A neutral O interstitial in HfZr3Sb2As2 (P3m1) (32-atom cell) was studied in rMS-RPBEl, where its DOS within ~0.4 eV of E_F equals 0.334 states/eV per atom.
The (001) surface of CaAuGa (C2/m) (10.7 Å film) was studied in r2SCAN+SOC (remark: doubtful: it includes the strain energy of another functional's geometry), where its surface energy equals 0.66 J/m2.